Computed values

crystal	symmetry	case	functional	remark	electron band mass [mₑ]	measured
trigonal HfPtS$_{3}$Te	P3m1, #156	-	r²SCAN	-	0.67	-
orthorhombic CS$_{2}$	Cmce, #64	at 4 GPa	r2SCAN+D3(BJ)	-	0.90	-
orthorhombic Sc$_{2}$SSe$_{2}$	Immm, #71	-	SCAN	-	0.46	-
triclinic C$_{5}$H$_{4}$P$_{2}$O$_{3}$Se$_{2}$	P$\bar{1}$, #2	at 2 GPa	r2SCAN+D4	doubtful	2.16	-
3R-MoS$_{2}$	R3m, #160	-	LDA	-	0.57	MoS2 (P63/mmc): electron mass = 0.85 m_e (approximate, electron-doped surface layer, density of order 1e13 cm-2, ARPES)
orthorhombic PbH$_{3}$Br	Cmc2$_{1}$, #36	-	LDA	-	0.25	-
Hf3ZrS2Se6	P3m1	-	r2SCAN+D3(BJ)	-	0.65	-
rhombohedral Ca$_{3}$SO$_{6}$	R$\bar{3}$, #148	on the lattice of Ca3SeO6	TASK	-	0.99	-
orthorhombic ScAl$_{4}$N$_{5}$	Immm, #71	-1.2% biaxial strain in the (001) plane	r²SCAN	-	0.52	-
orthorhombic Cs$_{3}$NaPd$_{2}$H$_{4}$	Amm2, #38	-	vdW-DF3-opt1	-	0.31	-
monoclinic LaSnO$_{2}$Br	Cm, #8	-	GGA-PBEsol	doubtful	1.44	-
orthorhombic Cs$_{2}$SeS$_{2}$	Cmc2$_{1}$, #36	-3% uniaxial strain along [001], other dimensions held	r²SCAN	-	0.60	-